[MACE-MPA-0 (machine-learned potential)] Au2 Cu3 Ni4 [C2/m]: bulk modulus = 151 GPa
[r²SCAN] Mo3 S5 Se3 V1 [Pm], neutral antisite vanadium on the Se sublattice (site 2 of 3), 24-atom cell (remark: doubtful): density of states within about 0.4 eV of the Fermi level = 0.172 states/eV per atom, spin polarisation near the Fermi level = -5.92 %, net spin moment of the cell = 0.924 μB, largest spin moment on one atom = 1.781 μB
[GGA-PBEsol] Fe4 Hf1 Pt1 [F-43m], Hf-site vanadium, 1 in 4 (remark: doubtful): substitution energy = 1.1 eV
[r²SCAN] (10-10)-oriented Al1 Au1 Ca1 surface [P-62m], 18.5 Å film: work function = 2.7 eV
[WC] AgNi2IO6 [R3] (remark: doubtful: the moment doesn't fit the electron count, so bands are partly filled on this k-mesh): largest spin moment on one atom = 1.298 μB
[PET-MAD-S 1.6 (machine-learned potential)] (10-10)-oriented Co1 H1 O2 surface [R-3m], 5.8 Å film: surface energy = 2.8 J/m²
[B3LYP] Au1 K5 P2 [P63/mmc], K-site Cs (next to 7 K and 4 P), 1 in 30: calculated widest gap near the Fermi level = 1.541 eV, calculated gap between filled and empty levels = 1.541 eV
[HSE06] In1 S6 Ti3 [R-3] (remark: doubtful): density of states within about 0.4 eV of the Fermi level = 0.285 states/eV per atom
[vdW-DF] (11-20)-oriented Ni2 Sb1 Sn1 surface [P-6m2], 9.8 Å film: work function = 4.4 eV
[r2SCAN+rVV10] (110)-oriented Al2 Bi1 Sb1 surface [I-42d], 8.8 Å film: surface energy = 0.7 J/m²
[r²SCAN] Ni4 Pd1 Sc1 [F-43m]: lattice constant a = 6.713 Å, density = 8.479 g/cm³, mean distance to the nearest neighbour = 2.503 Å, mean distance from Ni to its 6 nearest neighbours = 2.373 Å
[HSE06] (110)-oriented Cr1 Pt5 surface [P4/mmm], 3.8 Å film (remark: doubtful: the cells may differ in a second way, such as a distortion that only some of them made, so their differences needn't come from the stated change): net magnetic moment = 0.4 μB per atom
[TM] Au5 Pt1 Zn2 [R-3m], far pair: density of states within about 0.4 eV of the Fermi level = 0.350 states/eV per atom
[HSE06] Pb1 Te4 Y2 [C2/m]: calculated smallest direct gap = 1.588 eV
[r2SCAN+SOC] Sc4IrCu2Al [R-3m], Zn substituting for Cu, 1 in 8: density of states within about 0.4 eV of the Fermi level = 0.559 states/eV per atom
[DD-PBE0] ordered In0.375Ga0.625Se [P3m1], Ga-site Pb (site 4 of 5), 1 in 15: calculated gap between filled and empty levels = 0.281 eV, largest spin moment on one atom = 0.116 μB